Crystal	Symmetry	Theory	Result
Au2Ho	I4/mmm, #139	DFT-r2SCAN	Ho 5d partial density of states at the Fermi level per eV per Ho atom 0.51; Au 5d partial density of states at the Fermi level per eV per Au atom 0.032
ordered Na0.2Li0.8Cl	C2/m, #12	r2SCAN shifted to the HSE06 gap	threshold energy for direct absorption of 1 per micrometer 7.39 eV; calculated onset–gap separation (E_onset − E_gap) 0.01 eV; threshold energy for direct absorption of 10 per micrometer 7.94 eV; direct optical absorption coefficient α at λ = 589 nm 0.00 per μm; η_max of an ideal 0.5 μm thick solar cell (direct transitions only) 0.0 %
C10H6Br2O2	P21/c	r2SCAN+rVV10	heat of formation -0.13 eV atom⁻¹
Hf3O10Sr4	I4/mmm, #139	DFT-r2SCAN	mh (∥ ab) 3.0 m_e; m*h,∥c 1.8 m_e